compound	space group	method	average Bader atomic charge, Ru [e]	average Bader atomic charge, Al [e]
Al3Ru2	#139	r2SCAN	-2.96	1.97